compound & symmetry & case & method & mean outward NN displacement Δr around the defect [Å] & maximum host-atom displacement [Å] \\
\hline
Zr$_3$Co$_2$PdAl$_3$ & #157 & V$_{\mathrm{Zr}}^{0}$ center, periodic cell with 27 atoms & DFT-r2SCAN & -0.072 & 0.662 \\